Computed values

Q: What does r2SCAN give for Pt2AuCu5 (I4/mmm)?
A: The lattice parameter a is 5.465 Å and the c-axis lattice parameter is 7.128 Å.